DFT results

BaSrGa4 (space group Pmmm) was studied in MACE-MPA-0 (machine-learned potential), where its VRH shear modulus G equals 26.83 GPa and its Hill Young's modulus EH equals 64.37 GPa.
Within MACE-MPA-0 (machine-learned potential), MoNb₂CN₂ (space group P-6m2) is found to have a VRH shear modulus G of 105.8 GPa, a Hill Young's modulus EH of 286.3 GPa, an elastic stiffness constant C11 of 486.1 GPa, an elastic stiffness constant C12 of 244.2 GPa, an elastic stiffness constant C13 of 211.9 GPa and an elastic stiffness constant C33 of 626.0 GPa.
Ga7BN8 (space group Pm) was studied in PET-OMAD-S (machine-learned potential), where its VRH shear modulus G equals 114.0 GPa, its Hill Young's modulus EH equals 286.4 GPa, its Voigt-Reuss-Hill Poisson ratio ν_VRH equals 0.256, its empirically estimated Vickers hardness equals 17.22 GPa, its longitudinal sound speed in the polycrystalline material equals 7.604 km/s and its aggregate shear-wave velocity VS equals 4.355 km/s.
Within SevenNet-l3i5 (machine-learned potential), the potassium lanthanum ruthenium oxide KLaRu₂O₆ (space group P4/mmm) is found to have a VRH shear modulus G of 58.60 GPa, a Hill Young's modulus EH of 157.4 GPa, an elastic stiffness constant C11 of 270.5 GPa, an elastic stiffness constant C12 of 93.32 GPa, an elastic stiffness constant C13 of 132.5 GPa and an elastic stiffness constant C33 of 251.1 GPa.